First-principles data

With PBEsol, we obtain for TiMoSi2 (Pmn2_1) (+1.5% shear strain between [001] and [100]) a density of states within about 0.2 eV of the Fermi level of 0.492 states/eV per atom, an energy relative to the unstrained cell of 0.902 meV/atom and a shear stress of 1.367 GPa.